DFT results

r2SCAN+rVV10 gives a shorted capacitor of polar (Pca21) Hf0.5Zr0.5O2 (001) between TaC(110) electrodes (8 cation planes thick, ordered alloy, rock-salt TaC strained to fit the film, abrupt single-domain model, polarization counted from cubic fluorite, planes counted from the interface that the polarization points away from) (remark: not checked against measurements) an out-of-plane polar cation–anion displacement δ_z in cation plane 2 of 0.18 Å, an out-of-plane polar cation–anion displacement δ_z in cation plane 3 of 0.23 Å, an out-of-plane polar cation–anion displacement δ_z in cation plane 4 of 0.23 Å, an out-of-plane polar cation–anion displacement δ_z in cation plane 5 of 0.23 Å, an out-of-plane polar cation–anion displacement δ_z in cation plane 6 of 0.22 Å and an out-of-plane polar cation–anion displacement δ_z in cation plane 7 of 0.18 Å.